As dangling bond with one As, one Ga and one In back-bond near the Al$_2$O$_3$/As-terminated In$_{0.5}$Ga$_{0.5}$As(001) interface, 1.3 Å into the In0.5Ga0.5As from interface 1, the upper As-terminated (001) face of In0.5Ga0.5As against Al2O3, total charge 0, reaction: As-H + H2O → As-OH + H2 by HSE06 (remark: one path at one site in one model; an end point may not be fully relaxed; more than one step, with one saddle converged; not checked against measurements) => energy of the transition state relative to the neutral passivated site alone and H2O in the gas 1.54 eV
a Ge dangling bond (backed by two Ge and one O) near the interface of GeO2 on Ge(001), 0.9 Å into the Ge from interface 1, total charge 0, reaction: Ge-H + H2O → Ge-OH + H2 by r²SCAN+rVV10 (remark: one path at one site in one model; an end point may not be fully relaxed; more than one step, with one saddle converged; not checked against measurements) => energy of the transition state relative to the neutral passivated site alone and H2O in the gas 0.91 eV
undercoordinated Si atom with three O neighbours near the interface of 4H-SiC/SiO$_2$ on the polar faces of the 4H-SiC, 4.6 Å into the amorphous SiO2 from interface 1, the Si face, (0001), of 4H-SiC against SiO2, total charge 0, reaction: Si-F + H2O → Si-OH + HF by r²SCAN+rVV10 (remark: one path at one site in one model; a higher saddle may be missing; not checked against measurements) => energy of the transition state relative to the neutral passivated site alone and H2O in the gas 1.03 eV
Si dangling bond (backed by one Ge, one O and one Si) near the interface of HfO$_2$/SiO$_2$ on Si$_{0.75}$Ge$_{0.25}$(001) strained to Si, 0.6 Å into the Si0.75Ge0.25 from interface 1, the upper (001) face of Si0.75Ge0.25 against SiO2, total charge 0, reaction: among the atoms of Si-Cl + H2O, a step that breaks Si-Cl and O-H and forms Si-O, Hf-Cl and O-H by RPBE (remark: one path at one site in one model; a more direct path may be much lower; not checked against measurements) => energy of the transition state relative to the neutral passivated site alone and H2O in the gas 2.94 eV
Si DB with Si_2O backbonding near the interface of HfO$_2$/SiO$_2$/Si(001), 0.5 Å into the Si from interface 4, the lower (001) face of Si against SiO2, total charge 0, reaction: Si-H + H2O → Si-OH + H2 by HSE06 (remark: one path at one site in one model; not checked against measurements) => energy of the transition state relative to the neutral passivated site alone and H2O in the gas 1.25 eV
model 2 of the SiO$_2$/Si(001) interface, Si dangling bond (backed by three Si, a centre of the Pb family) near the interface, 1.2 Å into the Si from interface 2, total charge 0, reaction: Si-H + H2O → Si-OH + H2 by r2SCAN (remark: one path at one site in one model; a route with other bond changes is lower; not checked against measurements) => energy of the transition state relative to the neutral passivated site alone and H2O in the gas 2.16 eV
a Si dangling bond (backed by three O) near the interface of SiO2 on Si0.75Ge0.25(001) strained to Si, 3.6 Å into the amorphous SiO2 from interface 2, total charge 0, reaction: Si-Cl + H2O → Si-OH + HCl by r2SCAN (remark: one path at one site in one model; not checked against measurements) => energy of the transition state relative to the neutral passivated site alone and H2O in the gas 1.00 eV, energy of the final state relative to the neutral passivated site alone and H2O in the gas -0.34 eV
Si$_4$O$_5$N$_2$ on (001) silicon, Si dangling bond (backed by three Si, a model of the Pb1 centre) near the interface, 1.0 Å into the Si from interface 2, total charge 0, reaction: among the atoms of Si-F + H2O, a step that breaks Si-F and Si-O and forms Si-O and Si-F by RPBE (remark: one path at one site in one model; a more direct path may be much lower; not checked against measurements) => energy of the transition state relative to the neutral passivated site alone and H2O in the gas 2.81 eV